DFT results

* strontium iron palladium germanide SrFePdGe$_{2}$ in I$\bar{4}$m2, (100) face, 6.4 Å film: DFT-PBEsol surface energy 1.23 J/m²
* Cd$_{2}$P$_{3}$I(001) slab in C2/c, 14.7 Å film: PET-OMAD-S+D3(BJ) (machine-learned potential) (remark: doubtful: the cell isn't fully relaxed) surface energy 0.99 J/m²
* Ti$_{2}$GeSi$_{3}$(100) slab in C2, 4.2 Å film: DFT (r2SCAN) surface energy 1.49 J/m²
* NiPtGeSi(010) slab in P2$_{1}$/m, 5.4 Å film: DFT (r2SCAN) (remark: doubtful: it includes the strain energy of another functional's geometry) surface energy 1.51 J/m²
* titanium ruthenium oxide TiRuO$_{4}$ in Cmmm, (010) face, 6.6 Å film: DFT (r2SCAN) surface energy 0.63 J/m²
* cadmium zinc sulfide CdZnS$_{2}$ in R3m, (11$\bar{2}$0) face, 8.0 Å film: MACE-MPA-0 (machine-learned potential) surface energy 0.31 J/m²
* Ge2SiN4 in P21/m, (010) surface, 6.0 Å film: MACE-MPA-0 (machine-learned potential) surface energy 1.92 J/m²
* titanium niobium germanide TiNbGe$_{2}$ in Cmmm, (010) face, 4.7 Å film: DFT-PBE (remark: doubtful: it includes the strain energy of another functional's geometry) surface energy 0.98 J/m²
* intermetallic TaW$_{5}$(100) slab in P2/m, 10.9 Å film: PET-OMat-S (machine-learned potential) surface energy 3.64 J/m²
* Pt2Si in I4/mmm, (100) surface, 9.8 Å film: DFT-PBEsol surface energy 1.83 J/m²
* Ba2Ag2PBi in P-6m2, (11-20) surface, 9.4 Å film: PBE+D3 (remark: doubtful: it includes the strain energy of another functional's geometry) surface energy 0.75 J/m²
* TaZr$_{2}$C$_{2}$N(001) slab in I4/mmm, 13.7 Å film: DFT (r2SCAN) surface energy 1.78 J/m²